Computed values

The 121Sb Mössbauer spectrum of SrCuBiSb (P4/nmm) was studied in r2SCAN+rVV10, where its antimony isomer shift referenced to InSb equals 0.92 mm/s, its electric quadrupole interaction parameter eQV_zz for antimony equals -2.74 mm/s, its Vzz(Sb) equals 6.24 ×10²¹ V/m² and its EFG asymmetry (Sb) equals 0.00.